| compound | symmetry | system | method | remark | result |
|---|---|---|---|---|---|
| gas-phase reaction As(NiPr2)3 → AsH(NiPr2)2 + iPrN=CMe2 | - | - | transition-state theory on ωB97M-V//PBE0-D3(BJ) | not checked against measurements | log10[k∞(200 °C)/s⁻¹] -16.7; log10[k∞(300 °C)/s⁻¹] -11.4; log10[k∞(400 °C)/s⁻¹] -7.7 |
| amorphous indium gallium zinc oxide with an atomic ratio of In:Ga:Zn = 1:2:1 | - | Zn atom (bonded to 5 O; 3.06 Å from the defect) at interstitial H (charge -1; as H on metal; nearest metals Zn at 1.7 Å, Ga at 1.9 Å, Ga at 2.5 Å, Ga at 2.8 Å and Zn at 3.1 Å) | DFT-r2SCAN | such values missed their lab check; a learned potential made the glass; usually not the lowest form at this charge; includes a lasting rearrangement of the glass | zinc-67 quadrupolar coupling C_Q -18.6 MHz; quadrupolar asymmetry parameter ηQ 0.43 |
| the gas-phase dissociation InCl(OH2) → InCl + H2O | - | - | PBE0-D3(BJ)//ωB97X-D3(BJ) | not checked against measurements | D_0 0.36 eV |
| sixth transition state in the aqueous cleavage of the Si-N bond of Si(NH2)2(OH)-NHSiH3 (a cluster model of silicon nitride) by water (helped by H2PO4⁻) | - | 3 further explicit waters, etchant at 1 mol/L, associative path; at this point: H transfer | B3LYP-D4/C-PCM | - | Si–N_LG distance (LG: leaving group) 1.732 Å; imag. freq. (abs. value) 929 1/cm |
| amorphous indium-zinc oxide (1:5 In:Zn) | - | O atom (bonded to 1 In and 3 Zn; 2.87 Å from the defect) at an O vacancy (charge 0; the missing O was bonded to 1 In and 3 Zn; nearest metals Zn at 1.6 Å, Zn at 1.7 Å, In at 2.2 Å, Zn at 2.6 Å and Zn at 3.1 Å) | HSE06 on r2SCAN geometries | such values missed their lab check; a learned potential made the glass; the sign means little, as η is near 1 | oxygen-17 quadrupolar coupling C_Q 2.90 MHz |
| B at the Σ13(431)[1̄11] symmetric tilt GB in bcc Mo | - | interstitial impurity, 0.99 impurity atoms per nm² | r2SCAN + Landauer transport | this method missed its lab check on pure metals' clean boundaries; may not be converged | ΔRA relative to the clean boundary -0.008 fΩ m²; RA 0.802 fΩ m²; mean electron reflectivity 48.7 %; ballistic Landauer conductance per unit area 0.6075 ×10¹⁵ S/m² |
| (100) slab in vacuum with 4 cation layers cleaved from bulk rock-salt GaN (space group Fm-3m) | - | clean surface | HSE06 on r2SCAN+rVV10 geometries | not checked against measurements | surface energy γ (mean of both faces) 1.02 J/m²; energy relative to bulk wurtzite (P63mc) 1251.5 meV per cation; energy of the crystal that it was cut from relative to the bulk wurtzite (P63mc) phase 967.8 meV per cation; absolute difference in E_vac between the top and bottom surfaces 0.01 eV |
| wurtzite-structure GaN containing 4.17 at.% strontium and 4.17 at.% hafnium relative to total cations | - | zero external stress, random alloy modelled by one Ga₄₄Sr₂Hf₂N₄₈ SQS | DFT (LDA) | not checked against measurements | unit-cell dimension a 3.201 Å; lattice constant c 5.179 Å |
| a-HfO₂/a-InGaZn₄O₇ stack | - | Hf atom (bonded to 6 O at 1.95 to 2.43 Å; 5.9 Å into the amorphous HfO2 from the interface) in a stack | HSE06 ΔSCF | atoms' shifts narrowly missed their lab check; one small model of the interface; the frozen core made Hf's shifts 21% too large in test molecules | Hf 4f binding energy shift relative to the average inside the amorphous HfO₂ 0.29 eV |
| a-InGaZnO₄ (cooling rate 3 K/ps) | - | Ga atom (bonded to 4 O; to 5 O without the defect; 2.33 Å from the defect) at an O vacancy (charge +2; the missing O was bonded to 2 Ga and 2 Zn; nearest metals Ga at 2.1 Å, Zn at 2.2 Å, Zn at 2.3 Å, Ga at 2.3 Å and In at 3.4 Å) | DFT-r2SCAN | not checked against measurements; a learned potential made the glass; without the cell's charged background, about 0.2 eV higher per unit of positive charge; with the core hole its sign may differ | Ga 1s binding energy shift in the initial-state approximation, relative to the Ga mean in the pristine film 0.09 eV; change in the atom's initial-state Ga 1s binding energy on introducing the defect 0.42 eV |
| HfO2 | Pca21 | Si on Hf's site, charge -1, spin 1/2, about C1 symmetry, nucleus: Si with 3 O at 1.68 to 1.71 Å, part of the defect and with the most spin | DFT-HSE06 | the electron may be partly the host's own; the isotropic part lacks core polarization | isotropic part of the ²⁹Si hyperfine tensor -1781 MHz; ²⁹Si anisotropic hyperfine parameter b (with A∥ = a + 2b) -58.2 MHz |
| interstitial molecular N₂ in amorphous In-Ga-Zn-O with In:Ga:Zn of 3:1:2 | - | next to a void, where at charge 0 it settles as molecular N₂, one N forming a 2.48 Å bond to Zn and the other lacking metal bonds, Fermi level at the bottom of the conduction band, N₂ gas as the reference state | DFT-HSE06 | a learned potential made the glass; not checked against measurements; without dispersion; one site in one model; includes a lasting rearrangement of the glass | E_f (q = 0) 2.05 eV |